orthorhombic InAl₂N₃ (space group Cmc2₁) was studied in DFT (LDA), where its total magnetic moment per atom equals 0.00 Bohr magnetons per atom. monoclinic Zn₁₆Nb₇SbN₂₄ (space group Pm) was studied in r²SCANh, where its theoretical band gap including spin-orbit coupling equals 3.15 eV, its density equals 5.94 g/cm3 and its formation energy with respect to competing phases equals 11 meV per atom. δ-SrSiO₃ was studied in DFT-r2SCAN, where its theoretical band gap equals 5.14 eV. orthorhombic Cd₃BeS₄ (space group Pmn2₁) was studied in r²SCAN+rVV10, with faces that a learned potential relaxed and DFT didn't, where its energy of formation of a 5 nm nanocrystal based on surface slabs optimised with an ML potential instead of DFT equals -0.763 eV atom⁻¹. monoclinic Nd₂CuTe₄ (space group P2₁) was studied in DFT-HSE06 (remark: 4f levels left out), where its theoretical band gap equals 0.00 eV. Na2BaSi4 (space group Ima2) was studied in DFT-r2SCAN, where its total magnetic moment per atom equals 0.00 Bohr magnetons per atom. The (112̄0) face of rhombohedral Fe₆CoGe (space group R3̄m) (slab: large) was studied in the study of adsorption in BEEF-vdW (on RPBE's structures), where its Bayesian error estimate σ for the adsorption energy of oxygen (BEEF-vdW) equals 0.20 eV. Within Slack's formula on r²SCAN+rVV10's elastic constants, Cu2CdSnTe4 (space group I-42m) is found to have a lattice thermal conductivity at 300 K from the Slack model of 1.7 W/(m K).